The (010) surface of B4NP2As (Cm) (4.6 Å film) was studied in r2SCAN, where its ionisation energy equals 5.88 eV. Within HISS, BaNb2O8Zr (P-3m1) is found to have a computed Eg^dir of 6.560 eV. A substitutional I impurity at the Te site (next to 3 Mo) in ordered W0.5Mo0.5Te2 (P-6m2) (substitution level 1/16) was studied in r2SCAN+rVV10, where its substitution energy E_sub equals 0.82 eV. Within HSE06, the (101) rutile stannic oxide surface (thickness t = 8.0 Å) is found to have a computed electronic band gap of 2.25 eV. Experiment gives bulk SnO2 (P42/mnm) a band gap of 3.5 eV (approximate). A substitutional Br impurity at the Cl site (next to 1 V) in Cl3FK2V (Immm) (substitution level 1/15) was studied in LDA+U (remark: not the ground state), where its net magnetic moment of the simulation cell (spin only) equals 15 μ_B and its max. atomic spin moment ms equals 2.748 μ_B. A neutral N monovacancy (next to 4 Hf and 2 Sc) in Hf3N4Sc (Pm-3m) (32-atom supercell) was studied in r2SCAN, where its average displacement of first-nearest-neighbor atoms away from the defect site equals 0.051 Å and its maximum host-atom displacement equals 0.061 Å. Within r2SCAN, a neutral Ni monovacancy (site 2 of 3) in La2Ni9Sr (R-3m) (36 atoms per supercell, pure elements as reference) (remark: doubtful) is found to have an E_form of 0.58 eV. Within HSE06, Sn substituting for Si in Sc3MnAl3Si2 (P31m) (1 in 6) (remark: not the ground state) is found to have an average DOS within approximately ±0.4 eV of the Fermi level of 0.404 states/eV per atom, a spin polarisation near the Fermi level of -15.04 %, a net magnetic moment of the simulation cell (spin only) of 9.079 μ_B and a max. atomic spin moment ms of 3.620 μ_B.